Calculated properties

amorphous SiCN:H dielectric whose H atomic fraction is 39% (represented by Si<sub>36</sub>N<sub>22</sub>C<sub>28</sub>H<sub>54</sub>), reaction Si-C + H2O → Si-OH + H-C of one molecule with one Si-C bond, scissile bond of 1.92 Å chosen to give a low-energy transition structure, attacked Si center bearing 2 N and 2 C, departing C bearing 1 H and 3 Si, angled 93°, 102° and 146° from that bond
functional: PBE0-D3(BJ) on r²SCAN+rVV10 geometries
remark: the glass is a bond-switching model
calculated band gap E<sub>g</sub> at Γ of the pristine host (no molecule present): 5.49 eV
calculated supercell band gap at Γ with the unreacted molecule nearby: 5.42 eV
calculated supercell bandgap at the Γ point in the transition state: 5.45 eV
calculated product-state energy gap of the cell at the Gamma point: 5.47 eV